DFT-r2SCAN predicts that hexagonal SrAgGa (P6_3/mmc) has an interband ε2 (0.5 eV) of 40, an interband ε2 (0.75 eV) of 22, an interband ε2 (1 eV) of 18, an interband ε2 (1.25 eV) of 19, an interband ε2 (1.5 eV) of 16 and an interband ε2 (2 eV) of 6.9.

DFT-r2SCAN gives tetragonal CaFeCuC (P4/nmm) an electrons per atom (filled shells, Fe 3d) of 6.8, a band centre from the Fermi level (filled shells, Fe 3d) of -2.54 eV, an electrons per atom (filled shells, Cu 3d) of 9.8, a band centre from the Fermi level (filled shells, Cu 3d) of -2.92 eV, an electrons per atom (filled shells, C 2p) of 3.5 and a band centre from the Fermi level (filled shells, C 2p) of -4.52 eV.

DFT-r2SCAN predicts that orthorhombic Lu2WO6 (P2_12_12_1) has an electron mass (along a) of 5.8 m_e, an electron mass (along b) of 39 m_e and an electron mass (along c) of 39 m_e.

DFT-r2SCAN gives K2CaSi2O5(CO3) (P6322) a mean Bader charge (K) of 0.87 e, a mean Bader charge (Ca) of 1.64 e, a mean Bader charge (Si) of 3.33 e, a mean Bader charge (C) of 2.35 e and a mean Bader charge (O) of -1.55 e.

r²SCAN+rVV10 shifted to the HSE06 gap predicts that triclinic C10H17ON (P1) has a refractive index at long wavelengths of 1.59, an electronic permittivity of 2.54, a refractive index at 589 nm of 1.61, a birefringence at long wavelengths of 0.095, a birefringence at 589 nm of 0.100 and a Abbe number of 67.

DFT-r2SCAN predicts that Ga3Sn(BO3)4 (R32) has an energy above hull of 75 meV/atom, a cohesive energy of 5.75 eV/atom, a density of 4.88 g/cm³ and a formation energy with spin-orbit coupling of -2.213 eV/atom.

r²SCAN+rVV10 gives trigonal CsNaCeBr6 (P-31c) a band centre from the valence band top (filled shells, Br 4p) of -0.83 eV.

r²SCAN+rVV10 predicts that rhombohedral La7AsBr12 (R-3) has a nearest neighbours (La–As) of 2.86 Å and a nearest neighbours (La–Br) of 3.01 Å.